Within r2SCAN, LaSc₂Ga₂ [No. 139] (remark: metallic, and in good metals electrons carry most of the heat) is found to have a PBEsol Wiedemann-Franz electronic thermal conductivity κel at 300 K of 16 W/mK, a ratio of bulk modulus to shear modulus of 1.79, a longitudinal wave speed cL of 4.78 km s⁻¹, a transverse sound velocity of 2.71 km s⁻¹, an average sound velocity of 3.01 km s⁻¹, a Debye temperature θD of 310 K and a minimum phonon thermal conductivity of 0.68 W/mK.